When Ba2Ag5In5 [Pmmm] is calculated with r2SCAN meta-GGA, the average Ba Bader charge is 1.22 e, the average Ag Bader charge is -0.45 e and the average In Bader charge is -0.03 e.
We ran r2SCAN meta-GGA on Cu14InGa [P4/mmm, No. 123] and found that its average Cu Bader charge is -0.05 e, its average In Bader charge is 0.39 e and its average Ga Bader charge is 0.24 e.
We ran r2SCAN meta-GGA on Pd4BBi [C2/c] and found that its average Pd Bader charge is -0.19 e, its average B Bader charge is 0.26 e and its average Bi Bader charge is 0.49 e.
When Zr4RhZn3 [P4/mmm, No. 123] is calculated with r2SCAN meta-GGA, the average Zr Bader charge is 1.24 e, the average Rh Bader charge is -1.71 e and the average Zn Bader charge is -1.08 e.
When Ta5Cu4Si4 [I4/m, No. 87] is calculated with r2SCAN meta-GGA, the average Ta Bader charge is 0.95 e, the average Cu Bader charge is -0.28 e and the average Si Bader charge is -0.91 e.
When Rh2PdSi [P4/mmm, No. 123] is calculated with r2SCAN meta-GGA, the average Rh Bader charge is -0.57 e, the average Pd Bader charge is -0.12 e and the average Si Bader charge is 1.26 e.
When KAsSe2 [Cc] is calculated with r2SCAN+rVV10, the average K Bader charge is 0.81 e, the average As Bader charge is 0.48 e and the average Se Bader charge is -0.65 e.
When PdCu2Zn [P4/mmm, No. 123] is calculated with r2SCAN meta-GGA, the average Pd Bader charge is -0.49 e, the average Cu Bader charge is 0.05 e and the average Zn Bader charge is 0.39 e.
When genthelvite (Zn4Be3Si3O12S) is calculated with r2SCAN meta-GGA, the average Zn Bader charge is 1.28 e, the average Be Bader charge is 1.76 e, the average Si Bader charge is 3.32 e, the average O Bader charge is -1.62 e and the average S Bader charge is -0.96 e.
When CsVP2O7 [P21/c, No. 14] is calculated with r2SCAN+U, the average Cs Bader charge is 0.91 e, the average V Bader charge is 2.09 e, the average P Bader charge is 3.88 e and the average O Bader charge is -1.54 e.
When Cs6IBr5 [C2/m, No. 12] is calculated with r2SCAN+rVV10, the average Cs Bader charge is 0.83 e, the average I Bader charge is -0.80 e and the average Br Bader charge is -0.84 e.
When NiFe2I6Br2 [P-3, No. 147] is calculated with r2SCAN+U+rVV10, the average Ni Bader charge is 0.78 e, the average Fe Bader charge is 1.21 e, the average I Bader charge is -0.38 e and the average Br Bader charge is -0.47 e.
We ran r2SCAN+U on U2PuO6 [Immm, No. 71] and found that its average U Bader charge is 2.65 e, its average Pu Bader charge is 2.47 e and its average O Bader charge is -1.30 e.
When NH4CoPO4·H2O [Pnma] is calculated with r2SCAN+U+rVV10, the average N Bader charge is -1.22 e, the average H Bader charge is 0.55 e, the average Co Bader charge is 1.46 e, the average P Bader charge is 3.86 e and the average O Bader charge is -1.48 e.
When Yb5CuSn3 [P63/mcm, No. 193] is calculated with r2SCAN meta-GGA, the average Yb Bader charge is 1.32 e, the average Cu Bader charge is -1.09 e and the average Sn Bader charge is -1.84 e.
We ran r2SCAN meta-GGA on Y2Rh3Si5 [Ibam, No. 72] and found that its average Y Bader charge is 1.74 e, its average Rh Bader charge is -1.38 e and its average Si Bader charge is 0.13 e.
We ran r2SCAN+U+rVV10 on NaMnInCl6 [P42nm] and found that its average Na Bader charge is 0.88 e, its average Mn Bader charge is 1.48 e, its average In Bader charge is 1.77 e and its average Cl Bader charge is -0.69 e.
We ran r2SCAN meta-GGA on Y2Ir3AlSi4 [P-4m2] and found that its average Y Bader charge is 1.78 e, its average Ir Bader charge is -2.40 e, its average Al Bader charge is 1.90 e and its average Si Bader charge is 0.43 e.
We ran r2SCAN meta-GGA on Ir3PdGe4 [Pm] and found that its average Ir Bader charge is -0.65 e, its average Pd Bader charge is -0.30 e and its average Ge Bader charge is 0.56 e.
We ran r2SCAN+rVV10 on C12H8N4S4Zn [C2/c, No. 15] and found that its average Zn Bader charge is 1.30 e, its average C Bader charge is 0.23 e, its average N Bader charge is -1.43 e, its average H Bader charge is 0.11 e and its average S Bader charge is 0.19 e.
We ran r2SCAN meta-GGA on ScV2Ru5B2 [Cmmm, No. 65] and found that its average Sc Bader charge is 1.58 e, its average V Bader charge is 1.18 e, its average Ru Bader charge is -0.68 e and its average B Bader charge is -0.29 e.
We ran r2SCAN meta-GGA on Hf5ZrN4 [C2/m, No. 12] and found that its average Hf Bader charge is 1.22 e, its average Zr Bader charge is 1.94 e and its average N Bader charge is -2.00 e.
We ran r2SCAN+rVV10 on C3H5ClN4O4 [P21/c, No. 14] and found that its average C Bader charge is 0.74 e, its average H Bader charge is 0.22 e, its average O Bader charge is -0.44 e, its average N Bader charge is -0.37 e and its average Cl Bader charge is -0.09 e.
When La2RhPd3Ga4 [P-4m2, No. 115] is calculated with r2SCAN meta-GGA, the average La Bader charge is 1.60 e, the average Rh Bader charge is -0.82 e, the average Pd Bader charge is -1.00 e and the average Ga Bader charge is 0.15 e.
We ran r2SCAN meta-GGA on Ta7P4 [C2/m, No. 12] and found that its average Ta Bader charge is 0.94 e and its average P Bader charge is -1.65 e.
When SnP15 [P-1, No. 2] is calculated with r2SCAN+rVV10, the average Sn Bader charge is 0.74 e and the average P Bader charge is -0.05 e.
When Pb2PoI2 [R-3m] is calculated with r2SCAN+rVV10, the average Pb Bader charge is 0.84 e, the average Po Bader charge is -0.70 e and the average I Bader charge is -0.48 e.
We ran r2SCAN+U on CsPuF5 [C2/c, No. 15] and found that its average Cs Bader charge is 0.95 e, its average Pu Bader charge is 2.74 e and its average F Bader charge is -0.74 e.
We ran r2SCAN meta-GGA on MgZrPt2Bi2 [I-42d, No. 122] and found that its average Mg Bader charge is 1.62 e, its average Zr Bader charge is 1.73 e, its average Pt Bader charge is -1.66 e and its average Bi Bader charge is -0.02 e.
We ran r2SCAN meta-GGA on Ba3CaIr2O9 [C2/c, No. 15] and found that its average Ba Bader charge is 1.62 e, its average Ca Bader charge is 1.56 e, its average Ir Bader charge is 1.93 e and its average O Bader charge is -1.14 e.
When Mg2Fe3Ge [P63/mmc] is calculated with r2SCAN meta-GGA, the average Mg Bader charge is 1.56 e, the average Fe Bader charge is -0.64 e and the average Ge Bader charge is -1.22 e.
We ran r2SCAN meta-GGA on Pd8SnSb2 [Cm, No. 8] and found that its average Pd Bader charge is -0.25 e, its average Sn Bader charge is 0.80 e and its average Sb Bader charge is 0.61 e.